Computed values

compound, system, theory, remark, result
fully strained Si0.5Ge0.5 on Si(001), Ge atom (bonded to 3 Si at 2.40 to 2.47 Å; 2.1 Å from the defect's centre; 2.0 Å into the Si0.5Ge0.5 from the interface) at a Si vacancy (charge -1; spin moment 1 μB; 0.7 Å into the Si0.5Ge0.5 from the interface) in a stack, r2SCAN ΔSCF on HSE06 geometries, "atoms' shifts narrowly missed their lab check; one small model of the interface; the mean of any spin-split line; includes a move of the unpaired electrons, which photoemission may not show", Ge 2p BE shift vs. the same atom without the defect -0.86 eV
6-fold site of α-AlF3(01-12), "reaction Al* + 3 F* + CH3SH(g) → Al vacancy + AlF2(SCH3)(g) + HF(g) at a top Al atom (originally bonded to 6 F), in-plane supercell area: 1.92 nm2", ωB97M-V//r2SCAN+rVV10, r2SCAN+rVV10 missed its lab check on which materials etch, "overall reaction energy, normalized per atom removed 6.25 eV"
amorphous HfO2 with 6.7 F per nm², "surface Hf atom (bonded to 5 O and F, and to C of the adsorbate; 3.4 Å below the adsorbate-free surface's top heavy atom) beside intact adsorbed Ru(EtCp)2, coverage 0.84 per nm²", PBEsol ΔSCF on r2SCAN+rVV10 geometries, "its lab check passed, but had no case like this; one small patch, and a learned potential made the glass; the surface is metastable, as it has a lower form; its calibration, in a metal, may not carry over; less sure, as electrons probably drifted into a level that the hole pulls down; less sure for a transition metal in a compound", BE(Hf 4f7/2) relative to E_vac of the surface prior to adsorption (single-line experimental calibration) 22.08 eV
β-Ga2O3, "Mg–Sn defect pair (Mg_{Ga}–Sn_{Ga}), charge +1, spin 1/2, on the Ga site with 6 O at a mean 2.00 Å and the Ga site with 6 O at a mean 2.00 Å, about C1 symmetry, nucleus: Ga with 4 O at 1.81 to 1.92 Å, 1.92 Å from the atom with the most spin", HSE06 hybrid DFT, -, e²qQ/h for ⁶⁹Ga 34.5 MHz; nuclear quadrupole coupling asymmetry η 0.24; Voronoi spin population of the atom -0.005 electrons; s-projected spin magnetization within the atom's PAW sphere -0.004 electrons; integrated p spin density inside the atomic PAW sphere -0.010 electrons; d contribution to the site's PAW-sphere spin magnetisation 0.005 electrons